tetragonal ZrRh4Zn2In (space group P4/mmm)
functional: DFT-r2SCAN
ε_1 at 633 nm: 5.7
imaginary part of the dielectric function at 633 nm: 23

orthorhombic YMg4Pt (space group Pmma)
functional: DFT-r2SCAN
ε_1 at 633 nm: -12
imaginary part of the dielectric function at 633 nm: 17

hexagonal GeVS2 (space group P6_3/mmc)
functional: DFT-r2SCAN
ε_1 at 633 nm: 5.0
imaginary part of the dielectric function at 633 nm: 17

hexagonal Zr4BiAs2P (space group P-6m2)
functional: DFT-r2SCAN
ε_1 at 633 nm: -2.1
imaginary part of the dielectric function at 633 nm: 19

tetragonal BaCoGa (space group P4/nmm)
functional: r2SCAN+rVV10
ε_1 at 633 nm: -0.22
imaginary part of the dielectric function at 633 nm: 12

orthorhombic Ba2Cu5Al5 (space group Amm2)
functional: DFT-r2SCAN
ε_1 at 633 nm: -3.7
imaginary part of the dielectric function at 633 nm: 27

orthorhombic BaSr2Al4 (space group Immm)
functional: DFT-r2SCAN
ε_1 at 633 nm: -1.8
imaginary part of the dielectric function at 633 nm: 9.4

Sr2RhGe2 (space group C2/m)
functional: DFT-r2SCAN
ε_1 at 633 nm: 2.5
imaginary part of the dielectric function at 633 nm: 14

trigonal Sc3ZrCu8 (space group P3m1)
functional: DFT-r2SCAN
ε_1 at 633 nm: -4.9
imaginary part of the dielectric function at 633 nm: 15

orthorhombic Mg8IrZn2 (space group Imm2)
functional: DFT-r2SCAN
ε_1 at 633 nm: -18
imaginary part of the dielectric function at 633 nm: 21

CrB-type NdGa
functional: DFT-r2SCAN
ε_1 at 633 nm: 3.7
imaginary part of the dielectric function at 633 nm: 14

orthorhombic La3Mg3In8 (space group Immm)
functional: DFT-r2SCAN
ε_1 at 633 nm: -2.4
imaginary part of the dielectric function at 633 nm: 28